First-principles data

At the DFT (PBE) level, a (11-20) slab of L11 AgPt (R-3m) (9.7 Å thick film) shows an electron work function of 4.4 eV. According to DFT (PBE), the (010) surface of LaNiC2 (Amm2) (4.6 Å film) has an electron work function of 3.3 eV. At the DFT (PBEsol) level, a (100) slab of Cu$_5$Ir (C2/m) (18.8 Å thick film) shows an electron work function of 5.1 eV. In the lab, HfN (Fm-3m) shows a work function of 3.7 eV. According to DFT (PBE), a (001) slab of rock-salt hafnium(III) nitride (Fm-3m) (6.8 Å thick film) has an electron work function of 2.3 eV.